Calculated properties

- monoclinic hafnium(IV) oxide, La_{Hf}–Ta_{Hf}, charge -1, spin 1/2, about C1 symmetry, nucleus: Hf with 7 O at 2.06 to 2.26 Å, 3.41 Å from the atom with the most spin: DD-PBE0 on HSE06 geometries (remark: hardly checked against measurements for such a metal; the isotropic part lacks core polarization) ¹⁷⁷Hf Fermi contact hyperfine interaction 8.33 MHz, ¹⁷⁷Hf anisotropic hyperfine parameter b (A∥ = a + 2b) 0.30 MHz